Computed values

hexagonal BN, carbon–carbon complex (C(N)–C(N)), experimental lattice parameters, charge state -1, S = 1/2, approximately C_2v symmetry; PBEsol on HSE06 geometries; spin population summed over all B atoms 0.23 electrons; spin population summed over all C atoms 0.57 electrons; spin population summed over all N atoms 0.20 electrons
GaN, boron–manganese complex (B(Ga)–Mn(Ga)), spin-5/2 center with charge -1 and roughly C1 symmetry; DFT-HSE06; spin population summed over all B atoms 0.01 electrons; spin population summed over all Ga atoms 0.10 electrons; spin population summed over all Mn atoms 4.58 electrons; spin population summed over all N atoms 0.31 electrons